Calculated properties

CoSeS [#198] / r²SCAN / ΔH$_{f}$ -0.38 eV per atom
In$_{5}$CuCa [#123] / r²SCAN / ΔH$_{f}$ -0.25 eV per atom
C$_{8}$H$_{4}$N$_{4}$S$_{2}$ [#14] / r2SCAN+rVV10 / ΔH$_{f}$ 0.17 eV per atom
Pb6PoSe5 [C2/m] / r2SCAN+rVV10 / ΔH$_{f}$ -0.59 eV per atom
RuK$_{2}$OF$_{4}$ [#55] / r²SCAN / ΔH$_{f}$ -2.43 eV per atom
Sn$_{5}$Ga$_{2}$La$_{4}$ [#10] / r²SCAN / ΔH$_{f}$ -0.81 eV per atom
SnYSr$_{2}$O$_{6}$ [#14] / r²SCAN / ΔH$_{f}$ -2.74 eV per atom
Nb2VRu5 [Pbam] / r²SCAN / ΔH$_{f}$ -0.31 eV per atom
TiZrK$_{2}$O$_{5}$ [#36] / r²SCAN / ΔH$_{f}$ -2.96 eV per atom
CsRbTiSe2S [C2/m] / r2SCAN+rVV10 / ΔH$_{f}$ -1.52 eV per atom
Y6MnBi2 [P-62m] / r2SCAN+rVV10 / ΔH$_{f}$ -0.59 eV per atom
KCo(SO4)2 [P-1] / r2SCAN+U / ΔH$_{f}$ -1.64 eV per atom
SnMn$_{4}$Te$_{8}$ [#166] / r2SCAN+rVV10 / ΔH$_{f}$ -0.36 eV per atom
VNa$_{2}$F$_{5}$ [#15] / r2SCAN+U / ΔH$_{f}$ -3.14 eV per atom
Al$_{4}$IrCeSi$_{2}$ [#123] / r²SCAN / ΔH$_{f}$ -0.70 eV per atom
Pt$_{4}$Ni$_{4}$Co$_{3}$ [#71] / r²SCAN / ΔH$_{f}$ -0.10 eV per atom
SnGaAg$_{2}$ [#11] / r²SCAN / ΔH$_{f}$ 0.09 eV per atom
Cu$_{4}$CsSe$_{3}$ [#123] / r²SCAN / ΔH$_{f}$ -0.46 eV per atom
CuAt$_{2}$O$_{6}$ [#4] / r2SCAN+U / ΔH$_{f}$ -0.53 eV per atom
FeW$_{3}$Ta$_{4}$ [#47] / r²SCAN / ΔH$_{f}$ -0.06 eV per atom
VBa$_{2}$O$_{3}$F [#59] / r2SCAN+U / ΔH$_{f}$ -3.11 eV per atom
MoAgTl$_{2}$Cl$_{6}$ [#166] / r2SCAN+U+rVV10 / ΔH$_{f}$ -1.12 eV per atom
MnBi$_{3}$Se$_{6}$ [#11] / r2SCAN+rVV10 / ΔH$_{f}$ -0.46 eV per atom
Bi$_{2}$InAc [#123] / r2SCAN+rVV10 / ΔH$_{f}$ -0.61 eV per atom